Formula; Space group; System; Method; Remark; Result
Ti5C2N3; C2/m; -; PET-MAD-S 1.6 (machine-learned potential); -; volume 10 Å³ per atom
digallium pentatelluride (Ga2Te5); No. 87; -; DFT (PBE); -; energy of formation -0.2 eV per atom
AlBSb2; P3m1; Te substituting for Sb (next to 1 Al and 3 B), 1 in 18; PET-OMat-S (machine-learned potential); -; substitution energy 0.6 eV
WC-type niobium nitride; No. 187; (11-20) surface plane, 8.8 Å film; DFT (LDA); doubtful: it includes the strain energy of another functional's geometry; surface energy 3.4 J/m²